r2SCAN with semicore states run on InGaZnO4 (amorphous, low density, 5.53 g/cm³), In atom (bonded to 4 O at 2.01 to 2.12 Å), undefected host, quenched structure no. 5 (remark: such values missed their lab check, which had only other elements; a learned potential made the glass) finished: indium-115 quadrupolar coupling C_Q = -289 MHz